Simulation summary

[MACE-MPA-0 (machine-learned potential)] Ca2AuN (space group R-3m): formation energy = -0.81 eV per atom
[DFT (PBEsol)] WPt2Ni (space group I-4m2): formation energy = -0.23 eV per atom
[SCAN] Sn4SSe2Te (space group P2/m) (remark: doubtful: it includes the strain energy of another functional's geometry): formation energy = -0.31 eV per atom
[DFT (r2SCAN)] BaPbTi2O6 (space group Pmm2): formation energy = -2.98 eV per atom
[DFT (r2SCAN)] ScTiPt4Al2 (space group P4/mmm): formation energy = -1.11 eV per atom
[r2SCAN-L] MoNi2 (space group Fd-3m): formation energy = 0.00 eV per atom
[optPBE-vdW] Ti3Ni2Ag3 (space group P-62m): formation energy = -0.16 eV per atom
[hybrid DFT (HSE06)] WAl2 (space group Cmcm): formation energy = -0.14 eV per atom